According to PBEsol, the RhCo(11-20) surface in P-6m2 (6.5 Å thick) has a net moment of 1.31 μB/atom. At the optB88-vdW level, TiO2 in Pnma (remark: doubtful: it includes the strain energy of another functional's geometry) shows an energy of formation of -3.30 eV/atom. As measured, TiO2 (rutile, P42/mnm) has a formation enthalpy of -945 kJ/mol (298 K). According to r²SCAN, InGa5As2Sb4 in P3m1 has a lattice constant a of 4.286 Å and a lattice constant c of 21.00 Å. According to PBE+D3, a sheet of HAlO2 in Cmc21 (3 layers) has an ionization energy of 5.73 eV. According to SevenNet-l3i5 (machine-learned potential), Sr2ScVO6 in I4/m has a volume of 12.6 Å³/atom. According to LDA, a Cd-on-In substitution in chalcopyrite CuInSe2 in I-42d (1 out of 8) (remark: doubtful: it includes the strain energy of another functional's geometry) has a substitution energy of 0.32 eV. At the LDA level, the (110) surface of RhO2 in P42/mnm (12.7 Å film) shows a density of states within about 0.2 eV of the Fermi level of 0.738 states/eV per atom. At the PBE+D3(BJ) level, a nanosheet of SnGeSb4Se8 in Cm (2 ML) shows a cleavage energy of 0.44 J/m2. At the SCAN level, the (001) surface of rock-salt LiBr in Fm-3m (13.5 Å film) shows an electron affinity of 1.09 eV. At the SevenNet-0 (machine-learned potential) level, Ga substituting for Cd (4-fold site) in Cd2AsBr in P3m1 (1 in 18) shows a substitution energy of 0.33 eV. At the revPBE level, the HfTa2C3(10-10) surface in P-3m1 (11.0 Å thick) shows a density of states within about 0.2 eV of the Fermi level of 0.282 states/eV per atom. At the PBE level, a neutral H interstitial in RuPdSi4 in R-3m (24-atom cell, μi = μi(pure element)) shows a defect formation energy of 0.25 eV. At the PBE+D4 level, ordered Mg0.5Zn0.5Br2 in P2/m shows a mean electron mass of 0.34 m_e. At the PBE+D3(BJ) level, a nanosheet of InGaSe3 in R3m (1 ML) shows a cleavage energy of 0.37 J/m2. According to LDA, AuCuSn2 in Pnnm has a density of states within about 0.2 eV of the Fermi level of 0.319 states/eV per atom. At the r²SCAN level, an I-on-Te substitution (site 2 of 5) in In7Te10 in R32 (1 out of 20) shows a substitution energy of 0.35 eV. According to HSEsol, a La-on-Gd substitution in zincblende GdO (1 out of 16) has a net spin moment of the cell of 120.8 μB and a largest spin moment on one atom of 7.021 μB. At the CHGNet 0.3.0 (machine-learned potential) level, the MnPdTe2(10-10) surface in P-3m1 (7.1 Å thick) shows a surface energy of 0.13 J/m2. According to optB86b-vdW, the Cd4ZnS3Se2(100) surface in Imm2 (8.2 Å thick) (remark: doubtful: it includes the strain energy of another functional's geometry) has a surface energy of 0.47 J/m2. At the PBE0 level, the KYF4(11-20) surface in R-3m (8.1 Å thick) shows a theoretical smallest direct gap of 8.985 eV. According to revPBE, a neutral missing Mo atom (next to 2 S, 2 Se and 2 Te) in a sheet of Mo3SSe3Te2 (simulation box of 27 atoms) (remark: doubtful: the k-points may have missed a band edge, or a crossing of bands) has an ionization energy of 4.83 eV. At the PBE level, neutral antisite Si on the Pd sublattice in Pt3Pd3GeSi2 in P31m (simulation box of 27 atoms) shows a mean outward shift of the defect site's first shell of neighbours of -0.038 Å and a largest shift of a host atom of 1.216 Å. At the PBE level, ordered Sn0.5Ge0.5Se in Cm shows a volume of 26.4 Å³/atom. According to PBE, the NaScZn4N4(100) surface in P2/m (11.5 Å thick) has an electron affinity of 2.22 eV. According to SCAN, La4Sn3 in I-43d has a theoretical band gap of 0.00 eV. At the r²SCAN level, Zn4Sn4SbP7 in P1 shows a hole mass (harmonic mean over directions) of 0.167 m_e and an energy of mixing from ZnSnSb2 and ZnSnP2 in the I-42d structure of 24.65 meV/atom. According to HSEsol, a neutral missing Al atom in ordered Sc0.5Al0.5N in R3m (simulation box of 28 atoms) (remark: doubtful) has a theoretical widest gap near the Fermi level of 1.609 eV. At the PBEsol level, a neutral Ge interstitial in diamond-cubic Ge in Fd-3m (32-atom cell) (remark: doubtful) shows a density of states within about 0.4 eV of the Fermi level of 0.236 states/eV per atom. At the LDA level, the Be3ZnO4(010) surface in Amm2 (6.8 Å thick) (remark: doubtful: it includes the strain energy of another functional's geometry) shows a surface energy of 3.44 J/m2. According to SevenNet-0+D3(BJ) (machine-learned potential), the neutral Se self-interstitial in HfSSe in P3m1 (biaxially strained by +1.5% in the (0001) plane, supercell of 27 atoms, pure-element chemical potentials) has a defect formation energy of 1.90 eV. At the HSE06 level, the B2NP(11-20) surface in R3m (8.7 Å thick) shows an ionization energy of 5.25 eV. According to PBE+D3(BJ), InNbS2Se2 in Pm has a density of states within about 0.4 eV of the Fermi level of 0.305 states/eV per atom.